Calculated properties

Q: What does PBEsol on HSE06 geometries give for an N vacancy (charge -1; 5.3 Å into the amorphous Si3N4 from the interface at the N face (000-1) of GaN; nearest its centre are Si at 1.3 Å, Si at 1.8 Å and Si at 1.9 Å) in a stack of GaN capped with Si₃N₄ on its polar surfaces (remark: atoms' shifts narrowly missed their lab check; one small model of the interface)?
A: The defect-induced N 1s core-level binding energy shift (initial-state approximation, single atom at 2.7 Å from the defect centre, lower-valued of 2 groups there) is -0.33 eV, the defect-induced initial-state N 1s binding-energy shift for one atom 2.7 Å from the defect center (higher-valued of 2 site types at that distance) is -0.18 eV, the initial-state contribution to the defect-induced N 1s binding-energy shift of an atom 2.8 Å from the defect's center is -0.63 eV, the defect-induced Si 2p core-level binding energy shift (initial-state approximation, single atom at 2.9 Å from the defect centre, lower-valued of 2 groups there) is -0.69 eV, the defect-induced initial-state Si 2p binding-energy shift for one atom 2.9 Å from the defect center (higher-valued of 2 site types at that distance) is -0.51 eV and the initial-state contribution to the defect-induced N 1s binding-energy shift of an atom 2.9 Å from the defect's center is -0.94 eV.